First-principles data

reaction Ru(C6H6)(chd)(g) + 1/3 O3(g) → Ru(s) + 2 C6H6(g) + H2O(g), chd: 1,3-cyclohexadiene by rev-vdW-DF2 (remark: this method missed its lab check, putting depositions too far uphill) -> reaction energy (electronic) -3.90 eV, Δ_rG at 200 °C, p_i = 1 bar for every gas -5.11 eV, Δ_rG at 300 °C, p_i = 1 bar for every gas -5.36 eV, Δ_rG at 400 °C, p_i = 1 bar for every gas -5.60 eV
the reaction Rh(EtCp)(cod)(g) + 67/2 N2O(g) → Rh(s) + 15 CO2(g) + 7 H2(g) + 67/2 N2(g) + 7/2 H2O(g), cod: 1,5-cyclooctadiene by rev-vdW-DF2 (remark: this method missed its lab check, putting depositions too far uphill) -> reaction energy (electronic) -75.77 eV, Δ_rG at 200 °C, p_i = 1 bar for every gas -95.50 eV, Δ_rG at 300 °C, p_i = 1 bar for every gas -99.04 eV, Δ_rG at 400 °C, p_i = 1 bar for every gas -102.65 eV